Simulation summary

We ran DFT (r2SCAN) on a Zn atom (bonded to 4 O at 1.94 to 2.05 Å) (the higher in coupling of 2 such) in indium zinc oxide (amorphous, 1 In per 5 Zn) (defect-free, melt-quenched sample 3) (remark: such values missed their lab check; a learned potential made the glass) and found that its ⁶⁷Zn quadrupolar coupling constant C_Q is 16.6 MHz and its asymmetry parameter η of the electric field gradient tensor is 0.74.
When a Zn atom (bonded to 4 O; 3.20 Å from the defect) at interstitial H (charge +1; as a hydroxyl; nearest metals Ga at 2.6 Å, In at 2.7 Å, In at 2.7 Å, Zn at 3.2 Å and Ga at 3.2 Å) in amorphous 2:3:1 indium-gallium-zinc oxide is calculated with DFT (r2SCAN) (remark: such values missed their lab check; a learned potential made the glass; includes a lasting rearrangement of the glass; the sign means little, as η is near 1), the ⁶⁷Zn quadrupolar coupling constant C_Q is 28.7 MHz and the asymmetry parameter η of the electric field gradient tensor is 0.95.
When a Zn atom (bonded to 4 O at 1.95 to 2.02 Å) in gallium zinc oxide (amorphous, 5 Ga per 1 Zn) (defect-free, melt-quenched sample 6) is calculated with DFT (r2SCAN) (remark: such values missed their lab check; a learned potential made the glass), the ⁶⁷Zn quadrupolar coupling constant C_Q is -9.8 MHz and the asymmetry parameter η of the electric field gradient tensor is 0.24.
We ran DFT (r2SCAN) on a Zn atom (bonded to 3 O at 1.84 to 1.99 Å) in gallium zinc oxide (amorphous, 1 Ga per 2 Zn) (defect-free, melt-quenched sample 6) (remark: such values missed their lab check; a learned potential made the glass) and found that its ⁶⁷Zn quadrupolar coupling constant C_Q is 45.1 MHz and its asymmetry parameter η of the electric field gradient tensor is 0.56.
We ran LAK on r2SCAN geometries on a Zn atom (bonded to 4 O; 3.61 Å from the defect) at an O vacancy (charge +2; the missing O was bonded to 1 In and 3 Zn; nearest metals Zn at 2.1 Å, Zn at 2.1 Å, In at 2.5 Å, Zn at 2.8 Å and In at 3.3 Å) in amorphous In-Zn oxide (In:Zn = 1:3) (remark: such values missed their lab check; a learned potential made the glass) and found that its ⁶⁷Zn quadrupolar coupling constant C_Q is 26.5 MHz.
When a Zn atom (bonded to 4 O; 3.98 Å from the defect) at an O vacancy (charge +2; the missing O was bonded to 1 Ga and 2 Zn; nearest metals Zn at 2.2 Å, Zn at 2.3 Å, Ga at 2.7 Å, Ga at 3.1 Å and Zn at 3.3 Å) in gallium zinc oxide (amorphous, 1 Ga per 5 Zn) is calculated with LAK on r2SCAN geometries (remark: such values missed their lab check; a learned potential made the glass; includes a lasting rearrangement of the glass), the ⁶⁷Zn quadrupolar coupling constant C_Q is 27.3 MHz.
We ran HSE06 on r2SCAN geometries on a Zn atom (bonded to 4 O; 3.51 Å from the defect) at an O vacancy (charge 0; the missing O was bonded to 2 Ga and 1 Zn; nearest metals Ga at 1.5 Å, Ga at 1.7 Å, Zn at 2.0 Å, Zn at 3.5 Å and Ga at 3.6 Å) in amorphous 1:1:2 indium-gallium-zinc oxide (remark: such values missed their lab check; a learned potential made the glass) and found that its ⁶⁷Zn quadrupolar coupling constant C_Q is -12.7 MHz.
When a Zn atom (bonded to 4 O; to 5 O without the defect; 2.36 Å from the defect) at an O vacancy (charge +2; the missing O was bonded to 3 In and 1 Zn; nearest metals In at 2.2 Å, Zn at 2.4 Å, In at 2.4 Å, In at 2.5 Å and Zn at 2.8 Å) in amorphous 2:1:3 indium-gallium-zinc oxide is calculated with DFT (r2SCAN) (remark: such values missed their lab check; a learned potential made the glass), the ⁶⁷Zn quadrupolar coupling constant C_Q is -19.5 MHz and the asymmetry parameter η of the electric field gradient tensor is 0.38.
When a Zn atom (bonded to 4 O; 2.00 Å from the defect) at an O vacancy (charge +2; the missing O was bonded to 1 In and 3 Zn; nearest metals Zn at 2.0 Å, Zn at 2.0 Å, In at 2.4 Å, Zn at 2.5 Å and Zn at 2.9 Å) in amorphous 1:3:6 indium-gallium-zinc oxide is calculated with HSE06 on r2SCAN geometries (remark: such values missed their lab check; a learned potential made the glass), the ⁶⁷Zn quadrupolar coupling constant C_Q is -21.0 MHz.
When a Zn atom (neighbours O at 1.87, 1.87 and 1.93 Å; nearest metal In at 3.04 Å; 2.4 Å from the defect) at an O vacancy (charge +2; the missing O was bonded to 2 In and 2 Zn; nearest metals Zn at 2.4 Å, In at 2.5 Å, Zn at 2.7 Å, In at 2.8 Å and Zn at 2.9 Å) in indium zinc oxide (amorphous, 1 In per 1 Zn) is calculated with LAK on r2SCAN geometries (remark: such values missed their lab check; a learned potential made the glass), the ⁶⁷Zn quadrupolar coupling constant C_Q is 56.0 MHz and the asymmetry parameter η of the electric field gradient tensor is 0.21.
We ran LAK on r2SCAN geometries on a Zn atom (bonded to 4 O; 3.00 Å from the defect) at an O vacancy holding one H (charge -1; as H on metal; the missing O was bonded to 3 In; nearest metals In at 1.9 Å, In at 2.0 Å, In at 2.7 Å, Zn at 3.0 Å and Zn at 3.1 Å) in amorphous In-Zn oxide (In:Zn = 2:1) (remark: such values missed their lab check; a learned potential made the glass; it may ionize in a larger cell; metals trap two of the electrons, and in HSE06 such forms are almost never as stable as charge +1) and found that its ⁶⁷Zn quadrupolar coupling constant C_Q is -17.7 MHz.
When a Zn atom (bonded to 4 O; 3.90 Å from the defect) at an O vacancy holding one H (charge +1; as H on metal; the missing O was bonded to 1 In and 3 Zn; nearest metals Zn at 1.9 Å, Zn at 2.3 Å, Zn at 2.5 Å, In at 2.8 Å and Zn at 3.8 Å) in amorphous 2:1:2 indium-gallium-zinc oxide is calculated with HSE06 on r2SCAN geometries (remark: such values missed their lab check; a learned potential made the glass), the ⁶⁷Zn quadrupolar coupling constant C_Q is 15.6 MHz.
We ran DFT (r2SCAN) on a Zn atom (bonded to 4 O at 1.89 to 2.11 Å) in amorphous 1:2:1 indium-gallium-zinc oxide (defect-free, melt-quenched sample 7) (remark: such values missed their lab check; a learned potential made the glass; the sign means little, as η is near 1) and found that its ⁶⁷Zn quadrupolar coupling constant C_Q is 23.6 MHz and its asymmetry parameter η of the electric field gradient tensor is 0.93.
When a Zn atom (bonded to 4 O at 1.87 to 2.09 Å) in amorphous In-Zn oxide (In:Zn = 1:2) (defect-free, quenched sample 5) is calculated with HSE06 on r2SCAN geometries (remark: such values missed their lab check; a learned potential made the glass), the ⁶⁷Zn quadrupolar coupling constant C_Q is -24.3 MHz.
When a Zn atom (bonded to 4 O; 3.91 Å from the defect) at an O vacancy holding two H (charge +2; as one H on metal and a hydroxyl; the missing O was bonded to 1 In, 1 Ga and 2 Zn; nearest metals Zn at 1.9 Å, Zn at 2.0 Å, Ga at 2.2 Å, In at 2.4 Å and Ga at 3.5 Å) in amorphous In-Ga-Zn oxide (In:Ga:Zn = 1:4:1) is calculated with LAK on r2SCAN geometries (remark: such values missed their lab check; a learned potential made the glass; the structure isn't a minimum in HSE06), the ⁶⁷Zn quadrupolar coupling constant C_Q is -26.5 MHz.
We ran DFT (r2SCAN) on a Zn atom (bonded to 5 O; 3.13 Å from the defect) at an O vacancy holding one H (charge -1; as H on metal; the missing O was bonded to 1 In, 1 Ga and 1 Zn; nearest metals Zn at 1.5 Å, In at 2.1 Å, Ga at 2.5 Å, Zn at 3.3 Å and Zn at 3.4 Å) in amorphous In-Ga-Zn oxide (In:Ga:Zn = 5:1:3) (remark: such values missed their lab check; a learned potential made the glass; it may ionize in a larger cell; metals trap two of the electrons, and in HSE06 such forms are almost never as stable as charge +1) and found that its ⁶⁷Zn quadrupolar coupling constant C_Q is 19.8 MHz and its asymmetry parameter η of the electric field gradient tensor is 0.67.